DFT results

| formula | symmetry | method | ΔHf [eV per atom] |
|---|---|---|---|
| InAu2Sb | R-3m | HSE06 | -0.05 |
| Sc2InAl2N5 | R-3m, no. 166 | PBEsol | -1.25 |